Calculated properties

Formula  Symmetry  Case  Functional  Result
AsInP2  Cm  -  PET-OMat-S (machine-learned potential)  G_H 25.32 GPa; modulus of elasticity (Hill average) 61.70 GPa
RbGaF4  I-4m2  fixed CsGaF4 cell  LDA  G_H 7.31 GPa; modulus of elasticity (Hill average) 18.45 GPa; C11 29.19 GPa; C12 11.25 GPa; C13 5.47 GPa
PbLa2TiO6  R-3  -  MACE-MPA-0 (machine-learned potential)  G_H 39.17 GPa; modulus of elasticity (Hill average) 103.5 GPa; C11 216.7 GPa; C12 116.5 GPa; C13 44.45 GPa; C33 110.5 GPa
Hg2Mg2S3Se  P3m1  -  SevenNet-l3i5 (machine-learned potential)  G_H 15.75 GPa; modulus of elasticity (Hill average) 42.62 GPa; C11 71.23 GPa; C12 40.87 GPa; C13 33.17 GPa; C33 78.04 GPa
LaIn2Sn  P4/mmm  fixed LaSnPb2 cell  PET-MAD-S 1.6 (machine-learned potential)  G_H 17.95 GPa; modulus of elasticity (Hill average) 45.37 GPa; C11 59.33 GPa; C12 26.08 GPa; C13 18.87 GPa; C33 45.75 GPa
Na2TaNbO6  R3  -  PBE  G_H 38.33 GPa; modulus of elasticity (Hill average) 98.86 GPa; C11 199.3 GPa; C12 95.49 GPa; C13 26.13 GPa
ScNbO4  Cmmm  -  MACE-MPA-0 (machine-learned potential)  G_H 81.31 GPa; modulus of elasticity (Hill average) 210.9 GPa
ScSbSe2Te  R3m  -  PET-OMat-S+D3(BJ) (machine-learned potential)  G_H 25.40 GPa; modulus of elasticity (Hill average) 64.25 GPa; C11 81.64 GPa; C12 23.03 GPa; C13 30.14 GPa; C33 80.28 GPa